First-principles data

When GeSO in Cm is calculated with BEEF-vdW, the energy of mixing ΔE<sub>mix</sub> (reference states: GeS<sub>2</sub> and GeO<sub>2</sub>, both in space group P63mc) is 91.83 meV atom⁻¹.